Simulation summary

transition-state theory on r²SCAN+rVV10 predicts that the reaction MoF6 → MoF5* + F* at a full inhibitor layer of acetylacetone (enol) (bound by Hacac → C5H7O2* + H*; 0.7 per nm²) on amorphous SiO$_{2}$ surface with an OH density of 4.1 nm⁻² (1.45 nm² cell, gas at 10 Pa) (remark: not checked against measurements; a product has no bond to the surface, and might desorb; from a constrained structure, not a true saddle; one patch of a glass that a learned potential made; the product can fall back, so it assumes a further step that takes 1 s; the slab has a lower form; with estimated vibrations) has a log10(r$_{net}$ / s⁻¹) per site at 250 °C, competing reactions neglected of -1.7, a log10(r$_{net}$ / s⁻¹) per site at 400 °C, competing reactions neglected of -4.1 and a log10(r$_{net}$ / s⁻¹) per site at 550 °C, competing reactions neglected of -5.5.